DFT results

Compound; Symmetry; System; Method; Quadrupole coupling constant of ⁶⁷Zn [MHz]; Voronoi atomic spin population ρ [electrons]
wurtzite zinc(II) oxide; P63mc, #186; Zn-site Ir, charge 0, spin 3/2, about C3v symmetry, nucleus: Zn with 4 O at 1.97 Å, 3.31 Å from the atom with the most spin, mean of 3 alike; PBEsol on HSE06 geometries; 4.00; 0.008